{"compound": "antiparallel bilayer of CdI2-type ZnCl2 on H-MoTe2 sliding from AbA BaC to AbA CbA stacking", "system": "sites lettered from the bottom, anions in capitals, strained to a common lattice", "method": "LDA", "remark": "not checked against measurements", "peak interlayer shear stress (out of AbA BaC stacking) [MPa]": 332}